Formula; Symmetry; System; Theory; Result
PtSSe₇Sn₃; P1, #1; Te incorporated on the Se sublattice (Te_Se) (site 7 of 7), substituted fraction x = 1/14; rev-vdW-DF2; ΔE_sub 0.60 eV
MgNiO₃; Pnma, #62; -; DFT (PBEsol); wavenumber of the lowest-lying optical phonon at the Brillouin zone centre (negative if imaginary) -94.99 cm⁻¹
Rh₅W₄Zn (110); P4/mmm, #123; t_film = 7.8 Å; r2SCAN meta-GGA; "avg. NN distance rNN 2.610 Å; z_max − z_min of the slab's atomic positions 6.323 Å; minimum interatomic distance 2.554 Å"
Al₅CoCuPt; -; thin film exposing the (110) face, ca. 8 Å thick; r2SCAN meta-GGA; magnetic moment per atom 0.10 μ_B/atom